Calculated properties

A C atom (bonded to 3 H and Si; C-Si 1.84 Å) of intact adsorbed SiMe3(OEt) on dried a-SiO2 with strained, exposed Si atoms and 1.4 free OH groups per nm² (surface coverage 0.69 nm⁻²) was studied in HSE06 ΔSCF on r2SCAN+rVV10 geometries (remark: not checked against measurements; one small patch, and a learned potential made the glass; the surface is metastable, as it has a lower form), where its core-level C 1s binding-energy shift (relative to C bonded to 3 H and Si in gaseous SiMe3(OEt)) equals 0.20 eV.